Calculated properties

compound & system & theory & remark & potential energy (relative to the slab at rest and the projectile far away) [eV] \\
\hline
hydroxylated monoclinic HfO2(001), with 7.6 bridging OH per nm², after adding 7.6 HF per nm² & one impact of a neutral 50 eV Ar atom, incident along the normal, aimed at a point 0.1 Å from the highest Hf atom, on a line that passes 0.70 Å from F at the top and 1.99 Å from H at the top, slab at 0 K, at the moment of the greatest force on the projectile & RPBE on r2SCAN geometries & not checked against measurements; one trajectory, not a mean & 14.38 \\
dimerized Si(100) (2×1) with a single Cl chemisorbed on every dimer atom & one impact of a neutral 25 eV Kr atom, incident along the normal, aimed at a point 0.1 Å from the highest Si atom, on a line that passes 0.75 Å from Cl 1.9 Å above the top and 0.10 Å from Si at the top, slab at 0 K, at the moment of the greatest force on the projectile & r²SCAN & not checked against measurements; one trajectory, not a mean & 7.79 \\
Mo(110) without adsorbates & one impact of a neutral 35 eV Ar atom, incident along the normal, aimed at a point 0.1 Å from the middle of the widest gap between the top atoms, on a line that passes 1.56 Å from Mo at the top and 1.72 Å from Mo at the top, slab at 0 K, at the moment of the greatest force on the projectile & r²SCAN & not checked against measurements; one trajectory, not a mean & 17.68 \\
bare α-quartz SiO$_{2}$(0001), siloxane-reconstructed & one impact of a neutral 25 eV H atom, incident along the normal, aimed at a point 0.1 Å from the highest Si atom, on a line that passes 1.57 Å from O at the top and 1.51 Å from O 0.1 Å below the top, slab at 0 K, at the moment of the greatest force on the projectile & r²SCAN & not checked against measurements; the pseudopotentials make the closest collision's repulsion too low; one trajectory, not a mean & 23.68 \\
β-Si$_{3}$N$_{4}$(0001) with F and NH coverages of 6.0 and 6.0 nm⁻² & one impact of a neutral 50 eV Ar atom, incident along the normal, on a line that passes 0.15 Å from H 0.7 Å above the top and 0.52 Å from N 0.2 Å below the top, slab at 0 K, at the moment of the greatest force on the projectile & PBEsol on r2SCAN geometries & not checked against measurements; one trajectory, not a mean & 11.05 \\